Simulation summary

Q: What does r2SCAN+rVV10 give for triclinic F2 O2 Pt1 [No. 2]?
A: The conduction-band effective mass is 2.01 m₀.

Task: estimate the HSE06 hybrid DFT result for trigonal Hf2 Pt1 S2 Se4 [No. 156].
Answer: conduction-band effective mass 0.55 m₀

Task: estimate the HSE06 hybrid DFT result for rhombohedral cuprous nitrate (CuNO3) [No. 167] (remark: doubtful).
Answer: conduction-band effective mass 3.95 m₀

Q: What does r2SCAN meta-GGA give for orthorhombic Be1 Mg3 Se1 Te3 [No. 25]?
A: The conduction-band effective mass is 0.27 m₀.

Q: What does TASK give for cubic Au1 Ga1 Ti1 [No. 216]?
A: The conduction-band effective mass is 0.87 m₀.

Task: estimate the HLE17 result for Ca4O3F2 [C2/m].
Answer: conduction-band effective mass 1.00 m₀

Q: What does DFT (PBEsol) give for rhombohedral Au2 Bi1 Cl6 Tl1 [No. 148]?
A: The conduction-band effective mass is 0.44 m₀.

Task: estimate the r2SCAN meta-GGA result for rhombohedral C1 Li1 N1 S1 [No. 160].
Answer: conduction-band effective mass 1.23 m₀

Task: estimate the DFT (PBEsol) result for MgScCuTe3 [P21/m] (remark: doubtful: the gap is so narrow that the bands may be inverted).
Answer: conduction-band effective mass 0.39 m₀

Task: estimate the DFT-LDA result for trigonal C2 Na1 Pt1 Rb1 [No. 156].
Answer: conduction-band effective mass 0.19 m₀

Q: What does HSE06 hybrid DFT give for triclinic Be1 Cd3 Hg1 Te5 [No. 1]?
A: The conduction-band effective mass is 0.11 m₀.

Q: What does DFT (PBEsol) give for tetragonal As1 F5 K2 [No. 107]?
A: The conduction-band effective mass is 1.25 m₀.

Q: What does r2SCAN+D3(BJ)-ATM give for monoclinic Na3 O8 P2 Y1 [No. 12]?
A: The conduction-band effective mass is 0.51 m₀.

Q: What does DFT-LDA give for tetragonal Al2 Mg1 Se4 [No. 111]?
A: The conduction-band effective mass is 0.19 m₀.

Q: What does DFT (PBEsol) give for monoclinic In1 N2 Sc1 [No. 12]?
A: The conduction-band effective mass is 0.44 m₀.

Q: What does DFT (PBEsol) give for monoclinic Ag2 S5 Sr2 Th1 [No. 12]?
A: The conduction-band effective mass is 0.53 m₀.

Task: estimate the HSE06 hybrid DFT result for triclinic Al1 Cu1 Hg2 S3 Te1 [No. 1].
Answer: conduction-band effective mass 0.14 m₀

Task: estimate the r2SCAN meta-GGA result for monoclinic Cd5 Se2 Te4 Zn1 [No. 8].
Answer: conduction-band effective mass 0.10 m₀

Task: estimate the HSE06 hybrid DFT result for RbNa2P [Pmmn].
Answer: conduction-band effective mass 0.15 m₀

Q: What does DFT (PBEsol) give for orthorhombic Au1 Cr1 O2 [No. 63]?
A: The conduction-band effective mass is 0.96 m₀.

Task: estimate the DFT-LDA result for trigonal I6 Ru1 Zr1 [No. 157].
Answer: conduction-band effective mass 1.05 m₀

Q: What does HISS give for tetragonal Cs2 I4 S1 [No. 139]?
A: The conduction-band effective mass is 0.58 m₀.

Q: What does r2SCAN meta-GGA give for monoclinic Au2 Cs2 K1 P2 Rb1 [No. 6]?
A: The conduction-band effective mass is 0.40 m₀.

Q: What does DFT-LDA give for rhombohedral Al4 As2 P1 Sb1 [No. 160]?
A: The conduction-band effective mass is 0.32 m₀.

Task: estimate the r2SCAN meta-GGA result for tetragonal Ca1 In2 Se4 [No. 97].
Answer: conduction-band effective mass 0.22 m₀

Q: What does r2SCAN meta-GGA give for KAg2SbSe3S [Cm] (remark: doubtful: it relaxed to a cell whose proportions differ from the given one's by over 8%)?
A: The conduction-band effective mass is 0.20 m₀.

Task: estimate the r2SCAN meta-GGA result for tetragonal Al1 Cu2 In1 Te4 [No. 82].
Answer: conduction-band effective mass 0.11 m₀

Task: estimate the DFT-LDA result for Sc2H2IBr3 [P3m1].
Answer: conduction-band effective mass 1.26 m₀

Q: What does r2SCAN meta-GGA give for monoclinic Sn1 Te4 Tl2 Zn2 [No. 12]?
A: The conduction-band effective mass is 0.23 m₀.

Task: estimate the WC result for cubic As1 Au1 La1 Na1 [No. 216].
Answer: conduction-band effective mass 0.14 m₀

Task: estimate the HSE06 hybrid DFT result for tetragonal Be1 Cu2 Si1 Te4 [No. 121].
Answer: conduction-band effective mass 0.26 m₀

Q: What does DFT (PBEsol) give for orthorhombic Au1 Br3 Fr4 [No. 65]?
A: The conduction-band effective mass is 0.53 m₀.